When LiBiO3 (R-3c) is calculated with LDA, the calculated energy gap is 0.51 eV. In experiments on LiBiO3 (Pccn), the optical gap is 1.63 eV (diffuse reflectance).
When LaYLu₂O₆ (Pm, no. 6) (-1% uniaxial strain along [100]) is calculated with revPBE, the calculated energy gap is 3.60 eV.
When HfWSiPd (Pmmm, no. 47) (on the lattice of HfWSiGe) is calculated with PBE (remark: without LO-TO splitting), the top zone-centre optical mode is 295 1/cm.
We ran optB88-vdW on 3R-MoSSe (R3m, no. 160) (-1% biaxial strain in the (0001) plane) and found that its volume per atom is 19.6 Å3/atom.